Calculated properties

YAlN₂ (space group #156)
functional: PET-OMat-S (machine-learned potential)
single-crystal elastic constant C44: 37.96 GPa
Voigt-Reuss-Hill Poisson ratio ν_VRH: 0.357
polycrystalline longitudinal elastic wave velocity v_l: 6.663 km s⁻¹
S-wave velocity of the polycrystalline material: 3.143 km s⁻¹
Θ_D (elastic): 432.0 K

In5P2As3 (space group I-4m2)
functional: MACE-MPA-0 (machine-learned potential)
single-crystal elastic constant C44: 33.46 GPa
Voigt-Reuss-Hill Poisson ratio ν_VRH: 0.322
Vickers hardness (empirical model): 3.595 GPa
polycrystalline longitudinal elastic wave velocity v_l: 4.248 km s⁻¹
S-wave velocity of the polycrystalline material: 2.176 km s⁻¹
Θ_D (elastic): 237.8 K

MoRhNi (space group #194)
functional: PET-OMat-S (machine-learned potential)
single-crystal elastic constant C44: 26.68 GPa
Voigt-Reuss-Hill Poisson ratio ν_VRH: 0.425
polycrystalline longitudinal elastic wave velocity v_l: 5.248 km s⁻¹
S-wave velocity of the polycrystalline material: 1.899 km s⁻¹
Θ_D (elastic): 269.5 K

CrCdInF₆ (space group #149)
functional: PBEsol
single-crystal elastic constant C44: 10.18 GPa
Voigt-Reuss-Hill Poisson ratio ν_VRH: 0.363
polycrystalline longitudinal elastic wave velocity v_l: 3.311 km s⁻¹
S-wave velocity of the polycrystalline material: 1.535 km s⁻¹
Θ_D (elastic): 200.4 K

MgBi2Te4 (space group R-3m)
functional: SevenNet-l3i5+D3(BJ) (machine-learned potential)
single-crystal elastic constant C44: 25.61 GPa
Voigt-Reuss-Hill Poisson ratio ν_VRH: 0.286

Ta₂Nb₂CN (space group #156)
functional: PET-OMat-S (machine-learned potential)
single-crystal elastic constant C44: 73.29 GPa
Voigt-Reuss-Hill Poisson ratio ν_VRH: 0.325
polycrystalline longitudinal elastic wave velocity v_l: 5.548 km s⁻¹
S-wave velocity of the polycrystalline material: 2.827 km s⁻¹
Θ_D (elastic): 391.9 K

CdZrSeO₆ (space group #149)
functional: MACE-MPA-0 (machine-learned potential)
single-crystal elastic constant C44: 18.07 GPa
Voigt-Reuss-Hill Poisson ratio ν_VRH: 0.348
polycrystalline longitudinal elastic wave velocity v_l: 5.032 km s⁻¹
S-wave velocity of the polycrystalline material: 2.431 km s⁻¹
Θ_D (elastic): 346.4 K

Be2AuGaSe4 (space group I-42m)
functional: MACE-MPA-0+D3(BJ) (machine-learned potential)
single-crystal elastic constant C44: 20.86 GPa
Voigt-Reuss-Hill Poisson ratio ν_VRH: 0.370
polycrystalline longitudinal elastic wave velocity v_l: 4.051 km s⁻¹
S-wave velocity of the polycrystalline material: 1.838 km s⁻¹
Θ_D (elastic): 225.9 K